Simulation summary

Formula	Space group	System	Theory	Remark	²⁷Al isotropic hyperfine coupling constant [MHz]	²⁷Al dipolar hyperfine coupling b (A∥ = a_iso + 2b) [MHz]
alpha-Al2O3	R-3c	interstitial H next to interstitial H, charge -1, spin 1/2, about C1 symmetry, nucleus: Al with 6 O at 1.87 to 2.00 Å and 1 H at 1.91 Å, 1.91 Å from the atom with the most spin	DD-PBE0 on HSE06 geometries	this charge is never the stable one; the isotropic part lacks core polarization	-29.3	3.25
wurtzite AlN	-	substitutional carbon on the nitrogen site neighboring a vacancy on the nitrogen sublattice, charge +3, spin 1/2, about Cs symmetry, nucleus: Al with 2 N at 1.80 Å and 1 C at 1.89 Å, 1.89 Å from the atom with the most spin	DD-PBE0 on HSE06 geometries	the isotropic part lacks core polarization	-42.0	-1.37